Simulation summary

Within HISS, Ca2AgGa3Ge4 (C222) is found to have a near-Fermi-level density of states (DOS, window half-width ≈ 0.4 eV) of 0.218 states/eV per atom.

Within HSE12s, the (100) face of Co4PtNi8 (C2/m) (7.8 Å film) is found to have a calculated E_gap of 0.00 eV.

TaMo2 (P4/mmm) was studied in r²SCAN+SOC, where its atomic volume equals 16.3 Å³ per atom.

The neutral Nb vacancy in NbWIr2 (Pmmm) (32-atom cell) was studied in DFT-r2SCAN, where its average outward displacement of the defect's nearest neighbors equals -0.047 Å and its largest displacement magnitude among host-lattice atoms equals 0.224 Å.

MgZnGa (P-6m2) was studied in MS-PBEl (remark: doubtful: it includes the strain energy of another functional's geometry), where its heat of formation equals -0.13 eV per atom.

A substitutional C impurity at the N site in Zr2InN (P21/m) (1 in 8) was studied in DFT-PBEsol, where its near-Fermi-level density of states (DOS, window half-width ≈ 0.4 eV) equals 0.505 states/eV per atom.

Within DFT-PBEsol, neutral H at an interstitial site in TaRh2Ni (P4/mmm) (32-atom cell, from the pure elements) is found to have a formation energy of -0.28 eV.

Within r²SCAN+D3(BJ)-ATM, the neutral N vacancy (site 1 of 3) in Ta6Nb2CN3 (P2/m) (24-atom cell) is found to have a near-Fermi-level density of states (DOS, window half-width ≈ 0.4 eV) of 0.489 states/eV per atom.

Within DFT-HSE06, a neutral Ca-on-Pt antisite in Ca2Pt3Cu (R-3m) (24-atom cell) is found to have a near-Fermi-level density of states (DOS, window half-width ≈ 0.4 eV) of 0.309 states/eV per atom.

Within AM05, a neutral native Sn interstitial in PbTi2SnO6 (Amm2) (30-atom cell, from the pure elements) (remark: doubtful: it includes the strain energy of another functional's geometry) is found to have a formation energy of 5.22 eV.

Within DFT-PBEsol, a substitutional F impurity at the O site (next to 1 Mo and 2 Ni) in wolframite-type nickel molybdate (1 in 16) (remark: not the ground state) is found to have a total spin magnetic moment of the cell of 7 Bohr magnetons and a highest spin magnetic moment among all atomic sites of 1.413 Bohr magnetons.

Sb substituting for Te in NbMoSe3Te (P-3m1) (1 in 6) was studied in r²SCAN+rVV10, where its near-Fermi-level density of states (DOS, window half-width ≈ 0.4 eV) equals 0.446 states/eV per atom.

A (110) thin film of V2MoPd (about 11 Å thick, with Zn for the outermost Pd) was studied in DFT-HSE06, where its near-Fermi-level density of states (DOS, window half-width ≈ 0.2 eV) equals 0.841 states/eV per atom.

Within DFT-HSE06, the (0001) face of ScPd2In2 (P-3m1) (10.9 Å film) (remark: doubtful: it includes the strain energy of another functional's geometry) is found to have a surface energy of 1.06 J m-2.

Within DFT-r2SCAN, the neutral O vacancy (next to 2 Ti) in BTO (BaTiO3) (Pm) (30-atom cell) (remark: doubtful: the cell, or its vacuum, may be too small for this result) is found to have an average outward displacement of the defect's nearest neighbors of 0.098 Å and a largest displacement magnitude among host-lattice atoms of 0.109 Å.

The neutral Ir vacancy in K2CuIrH6 (P-3m1) (60-atom cell, from the pure elements) was studied in MACE-MPA-0 (machine-learned potential) (remark: doubtful: the cell's symmetry or starting geometry may have kept it from a lower structure), where its formation energy equals 3.52 eV.

Within MACE-MPA-0 (machine-learned potential), the neutral Ge vacancy in Li2CdGe (Fm-3m) (32-atom cell, from the pure elements) is found to have a formation energy of 0.87 eV.

Within DFT-PBEsol, MgHf5N6 (C2/m) is found to have a softest optical mode frequency at q = 0 (negative if unstable) of 126.6 cm-1.

The neutral Mo vacancy in TaMoS4 (P-6m2) (24-atom cell) was studied in SCAN, where its near-Fermi-level density of states (DOS, window half-width ≈ 0.4 eV) equals 0.655 states/eV per atom.

Within HISS, the (10-10) surface of Cs3F2Cl (P-3m1) (7.6 Å film) is found to have a conduction band minimum below the vacuum level of 1.01 eV.

Within GAM, Rh3Pd (P4/mmm) (remark: doubtful: it includes the strain energy of another functional's geometry) is found to have a heat of formation of 0.07 eV per atom.

The (110) face of YAgS2 (C2/m) (11.5 Å film) was studied in DFT-PBEsol, where its conduction band minimum below the vacuum level equals 3.35 eV.

Within DFT-PBEsol, the (010) face of Sc2PtSn (P21/m) (4.4 Å film) is found to have a conduction band minimum below the vacuum level of 3.49 eV.

Bi substituting for S (next to 1 Mo and 2 Ti) in TiMo3S2Se6 (Cm) (1 in 4) was studied in rVV10, where its near-Fermi-level density of states (DOS, window half-width ≈ 0.4 eV) equals 0.341 states/eV per atom.

Within DFT-r2SCAN, a substitutional Zr impurity at the Sr site in SrY2Al9 (R-3m) (1 in 4) is found to have a lattice parameter a of 5.619 Å, a lattice parameter c of 26.38 Å, a doped-site bond distance d_avg, averaged over the 20 nearest neighbours of 3.471 Å and an atomic volume change ΔΩ/Ω0 of -1.104 %.

The (110) face of FeRhAl2 (P4/mmm) (4.1 Å film) was studied in DFT-r2SCAN, where its calculated E_gap equals 0.00 eV.

Within PBEsol+D3(BJ), the (100) face of SnGe4C (I-4m2) (5.7 Å film, hydrogen-capped) (remark: doubtful: it includes the strain energy of another functional's geometry) is found to have a γ (relative to bulk and molecular H2) of 0.123 J m-2.

The neutral La vacancy (next to 1 As, 2 S and 3 Te) in La8AsTe4S3 (R-3m) (32-atom cell, from the pure elements) was studied in DFT (LDA) (remark: doubtful: it includes the strain energy of another functional's geometry), where its formation energy equals 3.03 eV.

Within DFT-r2SCAN, the (110) face of Ge2SbTe4 (C2/m) (11.6 Å film) is found to have a surface energy of 0.19 J m-2.

Within EAM (force field), CoNiCu5 (C2/c) is found to have a B0 of 129 GPa.

The (110) face of CoNiAs (F-43m) (7.6 Å film) was studied in DFT-PBEsol, where its surface energy equals 1.62 J m-2.

The (110) face of PuRu (Pm-3m) (9.4 Å film) was studied in WC (remark: doubtful), where its net spin moment equals 2.20 μB/atom.